Simulation summary

GeSi23O48 (Cmmm), no spin | r²SCAN | calculated density 4.36 g/cm³ | atomisation energy per atom 6.24 eV atom⁻¹